Pt3In7 (Im-3m), Al substituting for Pt, 1 in 12 by MACE-MPA-0 (machine-learned potential) → substitution energy 1.76 eV
ordered ScSe0.8S0.2 (No. 87), neutral S on the Se site, 30-atom cell, chemical potentials of the pure elements by PET-MAD-S 1.6 (machine-learned potential) → formation energy -0.63 eV
ScPbIO6(11-20) surface (No. 149), film 10.7 angstroms in thickness by DFT-PBEsol → theoretical band gap 1.93 eV
Pd2CoCuIn8 (No. 139) by DFT-PBEsol → bulk modulus 89 GPa
ScTi2Zn6 (P6/mmm) by PET-MAD-S 1.6 (machine-learned potential) (remark: without LO-TO splitting) → highest zone-center phonon frequency 254 cm⁻¹
Y2MnSe3S (No. 166) by DFT-PBEsol → net magnetic moment 0.71 μB per atom
ThAu2In (Fm-3m), (110) surface, 12.5 Å film by OFR2 → density of states within about 0.2 eV of the Fermi level 0.594 states/eV per atom
WMnPd14 (No. 123), neutral Mn on the Pd site (site 1 of 5), 32-atom supercell by DFT-HSE06 → density of states within about 0.4 eV of the Fermi level 0.584 states/eV per atom, spin polarisation near the Fermi level -12.23 %, net spin moment of the cell 14.35 μB, largest spin moment on one atom 4.519 μB
KCuZrSe3 (Cmcm), Bi substituting for Se (3-fold site), 1 in 18 by DFT (LDA) → theoretical gap between filled and empty levels 0.000 eV
Ti2CAs (No. 166) by DFT-PBEsol → elastic constant C13 139.2 GPa, elastic constant C33 211.7 GPa, elastic constant C44 96.01 GPa, Poisson's ratio (Hill average) 0.381, longitudinal speed of sound in a polycrystal 6.328 km/s, transverse speed of sound in a polycrystal 2.778 km/s
La2Zn4SnGe3 (P-4m2), neutral Sn-on-Ge antisite (4-fold site), 30-atom cell by DFT-r2SCAN → density of states within about 0.4 eV of the Fermi level 0.376 states/eV per atom
Ca5In2 (No. 15), Zn incorporated on the In sublattice, 1/8 substitution by DFT (LDA) → density of states within about 0.4 eV of the Fermi level 0.729 states/eV per atom
Ba3Sc2Bi4 (No. 12), neutral Ba vacancy (3-fold site), 27-atom supercell by DFT-HSE06 (remark: doubtful: the run may have ended in a false, metastable or unconverged electronic or spin state) → theoretical widest gap near the Fermi level 0.472 eV, theoretical gap between filled and empty levels 0.000 eV
PdNi7 (No. 166), Cu incorporated on the Ni sublattice (site 3 of 4), 14.3% Cu substitution by DFT (LDA) → density of states within about 0.4 eV of the Fermi level 1.499 states/eV per atom, spin polarisation near the Fermi level -51.11 %, net spin moment of the cell 3.595 μB, largest spin moment on one atom 0.660 μB
InTe (No. 166), 2D sheet, 1-layer slab by vdW-DF2 → cleavage energy 0.21 J/m²
ZrSb(010) surface (No. 63), film 5.2 angstroms in thickness by DFT-r2SCAN → surface energy 0.91 J/m²